NbN (niobium nitride) (space group P-6m2, hexagonal), F bound to the Nb vacancy, F coordination: 2 Nb + 4 N, incl. E_f of the Nb vacancy, μ_F from F2(g), μ_Nb from elemental Nb | RPBE on rescaled r²SCAN geometries (remark: not checked against measurements) | solution energy (without zero-point energy) 1.44 eV | solution energy (with zero-point energy from r2SCAN) 1.50 eV
a-InGaO (In:Ga = 1:5), O atom (of a hydroxyl; neighbours Ga at 1.91 Å (which has 4 O), Ga at 1.95 Å (5 O); H at 0.992 Å; 0.99 Å from the defect) at interstitial H (charge +1; as a hydroxyl; nearest metals Ga at 2.3 Å, Ga at 2.5 Å, Ga at 2.6 Å, Ga at 2.7 Å and Ga at 2.9 Å), broadened by 1 eV, energy scale aligned to the experimental peak of ZnO | r²SCAN with a full core hole (remark: such values missed their lab check; a learned potential made the glass) | onset of the O K-edge absorption (where the cross-section reaches 0.25 Mb) 534.22 eV | centroid of the O K-edge absorption (over 528 to 548 eV) 539.89 eV | peak energy of the O K-edge absorption (1st of 3 peaks) 535.8 eV | peak energy of the O K-edge absorption (2nd of 3 peaks) 538.4 eV | peak energy of the O K-edge absorption (3rd of 3 peaks) 541.3 eV
amorphous InGaZnO4 with 6.9 OH per nm², band of the Ga-O stretch of OH bonded to Ga (the higher in wavenumber of 2 such; one mode per cell) at the reacting site after the step O-ZrCl3* + H2O → O-ZrCl2(OH)* + HCl (earlier: ZrCl4 binds at O-H and loses Cl as HCl), 1.2 nm² cell | DFT (PBEsol) (remark: one small patch, and a learned potential made the glass; other bonds also changed, which the equation doesn't show; the product may have lower forms) | mean length of the stretching bonds 1.783 Å
Cu (space group Fm-3m), cleavage through a sheet of S on Cu sites in the (111) plane, 6.03 S per nm² or 1 per 3 primitive cells of the plane, neutral cell, cut between atomic planes 2.06 Å apart | DFT (r2SCAN) (remark: this method missed its lab check) | change in the relaxed work of separation per S atom (its segregation energy from the crystal to the new surface, negative if it embrittles) -1.64 eV | relative change in the relaxed work of separation (from the pure crystal's) -50.5 %
elementary step Si3H8* → SiH3SiH2SiH2* + H* on δ-phase Ni2Si(100) in the b < a < c axis setting (Ni termination) with Cl pre-adsorbed at 5.7 per nm², A = 1.05 nm² | harmonic transition-state theory on r²SCAN+rVV10//rev-vdW-DF2 (remark: the same calculation in rev-vdW-DF2 missed its lab check on clean surfaces' barriers; an adsorbed state may be short-lived; it may split as it lands) | log10 of the forward rate constant in s⁻¹ (200 °C) 11.5 | log10 of the forward rate constant in s⁻¹ (300 °C) 11.4 | log10 of the forward rate constant in s⁻¹ (400 °C) 11.4
breaking of the Si-N bond in a cluster model of SiBN, Si(NH2)3-NHBH2, on reaction with HF in the aqueous phase, explicit solvation by 3 further H2O, 1 mol dm⁻³ etchant, by an associative mechanism | ωB97M-V/SMD//B3LYP-D4 (remark: this method missed its lab check; probably overstates the barrier, as another protonated group would leave first; ωB97M-V's Si-N barriers are far below those from measured etch rates) | Gibbs energy barrier at 25 °C (largest rise from the reactants or any minimum reached first) 93.4 kJ/mol
adsorbed SiHF on Ir(100) | rev-vdW-DF2 | net Bader charge on the adsorbate 0.70 e | work function change on adsorption (one adsorbate per 1.19 nm²) 0.07 eV | highest harmonic wavenumber of the adsorbate 2123 cm-1
HI(ads) on PhEt/Ru(0001) (PhEt coverage 1.3 nm⁻²), 1.59 nm² cell, PhEt: ethylbenzene | optB88-vdW//rev-vdW-DF2 (remark: the same calculation in rev-vdW-DF2 missed its lab check on clean surfaces) | adsorption energy (negative if bound) -0.76 eV
the aqueous cleavage of the Ge-Si bond of Ge(OH)3-SiH3 (a cluster model of SiGe) by NH2O⁻, 3 further explicit waters, etchant at 1 mol/L, associative path | LC-ωPBE-D3(BJ)/SMD//B3LYP-D4 (remark: this method missed its lab check) | Gibbs energy of the reactant complex relative to the separated reactants (25 °C) -12.9 kJ/mol | Gibbs energy of the first transition state relative to the separated reactants (Ge-O forms, 25 °C) 0.4 kJ/mol | Gibbs energy of the first intermediate relative to the separated reactants (adduct, 25 °C) 1.9 kJ/mol | Gibbs energy of the second transition state relative to the separated reactants (Ge-Si breaks, 25 °C) 103.8 kJ/mol | Gibbs energy of the second intermediate relative to the separated reactants (with the bond broken and a new group on the center, 25 °C) 92.4 kJ/mol | Gibbs energy of the third transition state relative to the separated reactants (H transfer, 25 °C) 91.2 kJ/mol
AlGaSb2 (space group P-4m2, tetragonal), Er at the Al position, alloy with ordered site occupancies | hybrid DFT (HSE06) | distance from the Er atom to its nearest neighbour, Sb (charge 0) 2.92 Å | displacement of the Er atom from the lattice site (charge 0) 0.03 Å
a-InZnO (In:Zn = 1:2), Zn atom (with a share of the trapped electrons; neighbours O at 1.97, 2.01 and 2.43 Å; nearest metal Zn at 2.43 Å; 1.48 Å from the defect) at an O vacancy (charge 0; the missing O was bonded to 1 In and 3 Zn; nearest metals Zn at 1.5 Å, Zn at 1.7 Å, Zn at 1.8 Å, In at 2.8 Å and In at 2.9 Å) | DFT (r2SCAN) (remark: such values missed their lab check; a learned potential made the glass) | quadrupole coupling C_Q of ⁶⁷Zn 30.7 MHz | field-gradient asymmetry η 0.68
MoP (molybdenum phosphide) (space group P-6m2, hexagonal), Si at the Mo position | optB86b-vdW on r²SCAN geometries (remark: not checked against measurements) | solution energy (against bulk Si and bulk Mo) 3.77 eV
reaction Mo(PhMe)2* + O* → Mo(PhMe)* + cyclo[C(CH3)(O)CHCHCHCHCH]* on Mo(110) precovered with 9.1 O per nm², A = 1.75 nm² | harmonic transition-state theory on RPBE//rev-vdW-DF2 (remark: includes a transfer of charge that depends on the cell, and is probably overstated; the path may rise further; only an estimate, as no saddle converged; may be too fast, as any rise to the separated fragments isn't counted) | log10 of the forward rate constant in s⁻¹ (200 °C, per site at unit coverages) -22.8 | log10 of the forward rate constant in s⁻¹ (300 °C, per site at unit coverages) -16.7 | log10 of the forward rate constant in s⁻¹ (400 °C, per site at unit coverages) -12.4
interstitial N in the subsurface of Si-terminated IrSi(011), axes b < a < c, N adlayer of 5.1 atoms/nm² (4 per cell), minimum-energy site at depth 2.15–4.3 Å for the most weakly bound atom, with the rest left on the surface | RPBE on rescaled rev-vdW-DF2 geometries (remark: the same calculation in rev-vdW-DF2 missed its lab check on pure metals; the layer reconstructs the surface, and other reconstructions may be lower; a whole plane shifted sideways, so it may depend on the slab's size; reference state: metastable, as a structure with two adatoms bonded lies lower) | energy relative to N on the surface 0.89 eV
β-Si3N4(0001) (NH2: 6.0 nm⁻², NH: 6.0 nm⁻²), band of the antisymmetric N-C stretch of CH3 bonded to N (2 modes per cell) at the reacting site after the step N-H* + SiMe2(NMe2)2 → N-SiMe(NMe2)2* + CH4, simulation cell of 1.5 nm² | rev-vdW-DF2 (remark: not checked against measurements; the product may have lower forms) | infrared intensity (per cell, field normal to the surface) 33 km/mol
AlOs (space group Pm-3m, cubic), isolated [111] wire in vacuum, 0.81 nm in diameter,, 20-atom Al10Os10 repeat unit, axial transport at 300 K | RPBE on rescaled r²SCAN geometries (remark: not checked against measurements; partly reconstructed from the ideal cut; functionals differ widely on its moments) | ballistic conductance (Fermi level shifted by -0.2 eV) 4.10 G₀ | ballistic conductance (Fermi level shifted by -0.1 eV) 4.63 G₀ | ballistic conductance (Fermi level shifted by +0.1 eV) 4.03 G₀ | ballistic conductance (Fermi level shifted by +0.2 eV) 3.65 G₀